Calculated properties

Task: estimate the AM05 result for InSb [No. 63].
Answer: electronic DOS in a window of about ±0.4 eV centered on the Fermi energy 0.417 states/eV per atom